crystal, space group, system, functional, remark, calculated widest gap near the Fermi level [eV], calculated gap between filled and empty levels [eV]
CaFe2Si4O12, #5, "N at the O position (N_O) (site 5 of 6), 1 in every 24 substituted", WC, not the ground state, 0.536, 0.536
Cd3Se2Te, #4, -, GGA-PBEsol, -, 0.209, 0.209